DFT results

r2SCAN+rVV10 predicts that potassium dichloroargentate (space group P2₁/c, monoclinic) has an energy of formation of -1.47 eV/atom.

r2SCAN meta-GGA predicts that La₂RhAl₃ (space group R3̄m, rhombohedral) has an absorption of a small sphere in water (400 to 700 nm) of 15 μm²/μm³ and an absorption of a small sphere in water (700 to 1350 nm) of 3.9 μm²/μm³.

r2SCAN meta-GGA gives KPtAtO6 (space group P312) a nearest neighbours (Pt–O) of 1.99 Å, a nearest neighbours (At–O) of 2.05 Å and a nearest neighbours (K–O) of 2.73 Å.

r2SCAN meta-GGA gives CaPbTi₂O₆ (space group Amm2, orthorhombic) a theoretical band gap of 2.73 eV.

r2SCAN meta-GGA predicts that Mg₂NbRh₂ (space group Cmmm, orthorhombic) has a states at the Fermi level of 0.59 per eV per atom.

r2SCAN meta-GGA predicts that Zr₄ReZn₃ (space group P4/mmm, tetragonal) has a nearest neighbours (Zr–Re) of 2.83 Å and a nearest neighbours (Zr–Zn) of 2.88 Å.

r2SCAN meta-GGA gives Na2AgPbF6 (space group R3) a reflectance (450 nm) of 4 %, a reflectance (550 nm) of 1 %, a reflectance (633 nm) of 1 % and a reflectance (650 nm) of 3 %.

r2SCAN meta-GGA gives ZrAg₂ (space group I4/mmm, tetragonal) a log moment slope with log volume of 1.03 and a hydrostatic bulk modulus of 120 GPa.

r2SCAN meta-GGA gives SrIrIn₄ (space group Pmma, orthorhombic) a states at the Fermi level of 0.23 per eV per atom.

r2SCAN+rVV10 gives C30H22Co2N4O10 (space group P-1) an energy above hull of 189 meV/atom, a cohesive energy of 5.33 eV/atom and a density of 1.86 g/cm³.

r2SCAN meta-GGA predicts that cristobalite-type phosphorus oxynitride (space group I2₁2₁2₁, orthorhombic) has an electron mass (along b) of 0.66 m_e, an electron mass (along a) of 0.83 m_e and an electron mass (along c) of 0.84 m_e.

r2SCAN meta-GGA gives Mn₂Pd₈Pt (space group C2/m, monoclinic) a mean Bader basin volume (Mn) of 10.9 Å³, a mean Bader basin volume (Pd) of 15.6 Å³ and a mean Bader basin volume (Pt) of 17.2 Å³.